Simulation summary

Ti₄WCo₅ (P4/mmm, No. 123) by DFT (r2SCAN) -> elastic modulus c11 288 GPa, elastic modulus c12 117 GPa, elastic modulus c13 125 GPa, elastic modulus c33 287 GPa, elastic modulus c44 101 GPa, elastic modulus c66 102 GPa
VAu3 (P4/mmm) by DFT (r2SCAN) -> reflectivity (450 nm) 57 %, reflectivity (550 nm) 58 %, reflectivity (633 nm) 60 %, reflectivity (650 nm) 60 %
SrMg₂Sb₂ (P-3m1, No. 164), 121Sb Mössbauer spectrum by r²SCAN+rVV10 -> antimony isomer shift referenced to InSb 1.60 mm/s, quadrupole coupling eQV_zz at the Sb site -0.08 mm/s, Vzz(Sb) 0.181 ×10²¹ V/m², antimony electric field gradient (EFG) asymmetry parameter 0.00
Cs3Bi2PuS6 (C2/m) by r²SCAN+rVV10 shifted to the HSE06 gap -> refractive index at 589 nm normal to the ab plane 2.37, na(589 nm) 2.55, n (E ∥ b, λ = 589 nm) 2.56
C13H11ClO4 (P-1) by r²SCAN+rVV10 -> number of 3p electrons per chlorine atom in filled states 5.1, centroid of the occupied Cl 3p PDOS (E_VBM = 0) -2.62 eV
CsSrFeF₆ (Imma, No. 74) by r²SCAN+U -> mean Bader basin volume V_Bader of Cs 36.7 Å3, mean Bader basin volume V_Bader of Sr 17.1 Å3, mean Bader basin volume V_Bader of Fe 7.2 Å3, mean Bader basin volume V_Bader of F 16.3 Å3
BaPt₃Ga₅ (Cmcm, No. 63) by DFT (r2SCAN) -> mean Bader basin volume V_Bader of Ba 26.3 Å3, mean Bader basin volume V_Bader of Pt 25.1 Å3, mean Bader basin volume V_Bader of Ga 14.7 Å3
YPd₄Ag (F-43m, No. 216) by DFT (r2SCAN) -> reflectivity (450 nm) 58 %, reflectivity (550 nm) 56 %, reflectivity (633 nm) 57 %, reflectivity (650 nm) 57 %
InSnBr₂Cl (Imm2, No. 44) by r²SCAN+rVV10 -> density of states effective mass for electrons 0.55 m₀, conduction band effective density of states Nc at 300 K 1e+19 cm^-3, energy separation between the two lowest conduction bands 0.95 eV, hole effective mass mh* 0.31 m₀, valence band DOS mass 0.46 m₀, effective density of states for holes at T = 300 K 8e+18 cm^-3
HfZr₂NbO (P4/mmm, No. 123) by DFT (r2SCAN) -> minimum hafnium–oxygen bond distance d_min 2.19 Å, minimum zirconium–oxygen bond distance d_min 2.26 Å, minimum zirconium–niobium bond distance d_min 3.15 Å
RbCdIrCl₆ (P312, No. 149) by r²SCAN+rVV10 -> bulk modulus B0 22 GPa
MnVO₄ (Imma, No. 74) by r²SCAN+U shifted to the HSE06 gap -> na(589 nm) 2.82, n (E ∥ b, λ = 589 nm) 2.61, refractive index along the c axis at 589 nm 2.30
Ag₃MnBr₂F₆ (C2/m, No. 12) by r²SCAN+U -> average Ag Bader charge 0.77 e, average Mn Bader charge 2.26 e, average Br Bader charge -0.29 e, average F Bader charge -0.66 e
Ag₅ZnAl₆ (C2/m, No. 12) by DFT (r2SCAN) -> imaginary part of the interband dielectric function at 3 eV 12, imaginary part of the interband dielectric function at 5 eV 3.1
Li₂(BH₄)(NH₂) (R-3, No. 148) by DFT (r2SCAN) -> shear modulus μ 8.4 GPa, E-modulus 21.4 GPa, Poisson ratio (ν) 0.27, density ρ 0.84 g/cc, bulk modulus B 14.1 GPa, universal elastic anisotropy index 0.70
ordered CsBa₀.₅Sr₀.₅F₃ (P2₁/c, No. 14) by DFT (r2SCAN) -> Vzz(Cs) -4.35 ×10²¹ V/m², cesium electric field gradient (EFG) asymmetry parameter 0.22, magnitude of e²qQ/h at the Cs site 0.361 MHz, frequency of the uppermost Cs NQR line 0.077 MHz, Vzz(Ba) 2.25 ×10²¹ V/m², barium electric field gradient (EFG) asymmetry parameter 0.24
AgCrO₂F₂ (P2₁/m, No. 11) by hybrid DFT (HSE06) -> computed E_gap 1.78 eV
lanthanum tetraphosphate (C2/c, No. 15) by r²SCAN with spin–orbit coupling -> energy separation of the spin-split valence bands 0.00 meV, spin-splitting parameter α of the valence band 0.00 eV Å, CB spin splitting 0.00 meV, linear spin-splitting coefficient of the conduction band 0.00 eV Å
LaYRuCu (F-43m, No. 216) by DFT (r2SCAN) -> mean atomic volume 21.6 Å³/atom
Rb3ErBi2S6 (C2/m) by r²SCAN+rVV10 (remark: 4f levels left out) -> energy above the convex hull 0.0 meV atom⁻¹, density ρ 5.17 g/cc, formation energy per atom including spin-orbit coupling -1.301 eV atom⁻¹
barium erbium niobate (Fm-3m, No. 225) by DFT (r2SCAN) -> Vzz(Ba) 0.00 ×10²¹ V/m², Vzz(Er) 0.00 ×10²¹ V/m², Vzz(Nb) 0.00 ×10²¹ V/m², Vzz(O) -1.05 ×10²¹ V/m², oxygen electric field gradient (EFG) asymmetry parameter 0.00, magnitude of e²qQ/h at the O site 0.649 MHz
CePtSn (Pnma, No. 62) by DFT (r2SCAN) -> Ce spin moment magnitude (with SOC) 0.91 Bohr magnetons
YSc3Pt4 (P4/mmm) by DFT (r2SCAN) -> density of states at the Fermi level 0.54 per eV per atom
Pm3DyO6 (R-3) by hybrid DFT (HSE06) (remark: 4f levels left out) -> computed direct band gap 5.47 eV